Simulation summary

Compound, Space group, Theory, ν_NQR(⁷⁹Br) [MHz]
AlTeBr7, P213, r2SCAN+D4, 233.1
NBrO3, C2, r2SCAN+D4, 556.22
ordered NBr0.5Cl0.5, Imma, r2SCAN+D4, 477.98